Within PBE0-D3(BJ)//ωB97X-D3(BJ), the gas-phase dissociative electron attachment e⁻ + BMe3(OMe2) → BMe2(OMe2)⁻ (as loosely held pieces) + CH3 (remark: not checked against measurements) is found to have a 0 K thermochemical limit for the reaction of 4.31 eV.
the formation of the CF₃CF₂CHOH⁺/H⁻ ion pair in electron collisions with free C₂F₅CH₂OH molecules (parent molecule: 2,2,3,3,3-pentafluoro-1-propanol) was studied in CCSD(T)//ωB97X-D3(BJ) (remark: not checked against measurements), where its 0 K thermochemical limit for the reaction equals 11.49 eV.
the gas-phase dissociative ionization e⁻ + Te(NEt2)(OH) → Te(NEt2) + OH⁺ + 2 e⁻ was studied in CCSD(T)//ωB97X-D3(BJ) (remark: not checked against measurements), where its 0 K thermochemical limit for the reaction equals 15.70 eV.
Within ωB97M-V//ωB97X-D3(BJ), dissociative electron attachment to the pyridine complex YCl₃(C5H5N) in the gas phase yielding YCl₂(C5H5N)⁻ and a neutral Cl atom (py: pyridine) (remark: not checked against measurements) is found to have a 0 K thermochemical limit for the reaction of 3.24 eV.
the gas-phase dissociative ionization e⁻ + PhCF3 → Ph + CF3⁺ + 2 e⁻ (parent molecule: trifluoromethylbenzene) was studied in CCSD(T)//ωB97X-D3(BJ), where its 0 K thermochemical limit for the reaction equals 13.79 eV.
Within ωB97M-V//ωB97X-D3(BJ), the gas-phase ion-pair formation e⁻ + MnEt(CO)5 → MnEt(CO)4⁻ (rearranged) + CO⁺ + e⁻ (remark: not checked against measurements; far from the other functionals) is found to have a 0 K thermochemical limit for the reaction of 13.80 eV.
the gas-phase ion-pair formation e⁻ + BMe2(Me-amd) → BMe(Me-amd)⁺ + CH3⁻ + e⁻ (Me-amd: N,N'-dimethylacetamidinato) was studied in r2SCAN-D4//ωB97X-D3(BJ) (remark: not checked against measurements), where its 0 K thermochemical limit for the reaction equals 8.47 eV.
Within CCSD(T)//ωB97X-D3(BJ), the gas-phase dissociative electron attachment e⁻ + CoCp(N2) → Co(N2)⁻ + Cp (remark: not checked against measurements; some of this molecule's thresholds have a large triples correction; spin-contaminated) is found to have a 0 K thermochemical limit for the reaction of 3.16 eV.